First-principles data

Crystal & Case & Method & Remark & ΔE$_{vac}$ (adsorbate-covered minus adsorbate-free surface) [eV] \\
\hline
a-SiO$_2$ (4.1 OH/nm²) & reacted BH3 (split into BH2 (on O) and H (on Si)), surface concentration Γ = 0.69 nm⁻² & r²SCAN on r²SCAN+rVV10 geometries & one small patch, and a learned potential made the glass; the surface is metastable, as it has a lower form; other products may be lower & -0.25 \\
bare (100)-oriented silicon surface with asymmetric dimers in a primitive (2×2) pattern & intact adsorbed CoCp(CO)2, surface concentration Γ = 0.85 nm⁻² & r²SCAN on r²SCAN+rVV10 geometries & partly dissociated, with a bond stretched by over 18% & -0.99 \\